Calculated properties

With PBEsol on r2SCAN geometries, we obtain for the Mn_Ir defect in cubic IrAl (#221) (remark: not checked against measurements; may not be converged with the cell's size) a dissolution energy of Mn with elemental bulk Mn and Ir as reference states of 0.61 eV.